formula  space group  case  functional  remark  ionization potential (IP) [eV]
(010)-oriented orthorhombic HfSnO4 surface  Cmmm  10.2 Å film  DFT (PBEsol)  -  7.00
BAs  P63/mmc  sheet, 2 layers  r2SCAN meta-GGA  doubtful: the k-points may have missed a band edge, or a crossing of bands  5.20